I4/mmm In(101) on Pm-3m CsPbCl3(110), fit 3 by r2SCAN+rVV10 (remark: this method failed a lab check: work of separation) => ideal work of separation 0.298 J/m^2
Na(110) grown on MgTe(10-10) by r2SCAN+rVV10 => closest atomic contact across the interface 3.06 Å, interface dipole (ID) -1.13 eV